Computed values

Sr3La4O9 (R3, no. 146) by DFT-r2SCAN → average on-site harmonic force constant for strontium 106 N/m, average on-site harmonic force constant for lanthanum 204 N/m, average on-site harmonic force constant for oxygen 104 N/m
Rb6OBr4 (R-3c, no. 167) by r²SCAN+rVV10 → average on-site harmonic force constant for rubidium 35 N/m, average on-site harmonic force constant for oxygen 64 N/m, average on-site harmonic force constant for bromine 28 N/m
Zr2TaC2 (C2/c, no. 15) by DFT-r2SCAN → average on-site harmonic force constant for zirconium 229 N/m, average on-site harmonic force constant for tantalum 305 N/m, average on-site harmonic force constant for carbon 229 N/m
Ca2CuZn2As3 (P63/mmc, no. 194) by DFT-r2SCAN → average on-site harmonic force constant for calcium 70 N/m, average on-site harmonic force constant for copper 89 N/m, average on-site harmonic force constant for zinc 78 N/m, average on-site harmonic force constant for arsenic 125 N/m
CaFe2PN (Cmcm, no. 63) by DFT-r2SCAN → average on-site harmonic force constant for calcium 123 N/m, average on-site harmonic force constant for iron 203 N/m, average on-site harmonic force constant for phosphorus 186 N/m, average on-site harmonic force constant for nitrogen 227 N/m
BiAlCl6 (P21/c, no. 14) by r²SCAN+rVV10 → average on-site harmonic force constant for bismuth 143 N/m, average on-site harmonic force constant for aluminum 261 N/m, average on-site harmonic force constant for chlorine 88 N/m
CsCl-type IrGa (Pm-3m, no. 221) by DFT-r2SCAN → average on-site harmonic force constant for iridium 166 N/m, average on-site harmonic force constant for gallium 147 N/m
InGaO3 (R-3) by DFT-r2SCAN → average on-site harmonic force constant for indium 278 N/m, average on-site harmonic force constant for gallium 254 N/m, average on-site harmonic force constant for oxygen 212 N/m
Cr2(PO4)3 (R-3c, no. 167) by r²SCAN+U → average on-site harmonic force constant for chromium 385 N/m, average on-site harmonic force constant for phosphorus 781 N/m, average on-site harmonic force constant for oxygen 315 N/m
BaHgO2 (R-3m, no. 166) by DFT-r2SCAN → average on-site harmonic force constant for barium 93 N/m, average on-site harmonic force constant for mercury 252 N/m, average on-site harmonic force constant for oxygen 152 N/m
ScCo3C (Pm-3m, no. 221) by DFT-r2SCAN → average on-site harmonic force constant for scandium 132 N/m, average on-site harmonic force constant for cobalt 161 N/m, average on-site harmonic force constant for carbon 263 N/m
YbGa4 (C2/m, no. 12) by DFT-r2SCAN → average on-site harmonic force constant for ytterbium 39 N/m, average on-site harmonic force constant for gallium 101 N/m
K(NH3)2NH2 (C2221, no. 20) by r²SCAN+rVV10 → average on-site harmonic force constant for potassium 45 N/m, average on-site harmonic force constant for nitrogen 651 N/m, average on-site harmonic force constant for hydrogen 254 N/m
ZnBeSe2 (Cm, no. 8) by DFT-r2SCAN → average on-site harmonic force constant for zinc 111 N/m, average on-site harmonic force constant for beryllium 110 N/m, average on-site harmonic force constant for selenium 154 N/m
alpha-SrGe(PO4)2 by DFT-r2SCAN → average on-site harmonic force constant for strontium 93 N/m, average on-site harmonic force constant for germanium 459 N/m, average on-site harmonic force constant for phosphorus 1032 N/m, average on-site harmonic force constant for oxygen 368 N/m
yttrium orthoaluminate (R-3c, no. 167) by DFT-r2SCAN → average on-site harmonic force constant for yttrium 213 N/m, average on-site harmonic force constant for aluminum 348 N/m, average on-site harmonic force constant for oxygen 236 N/m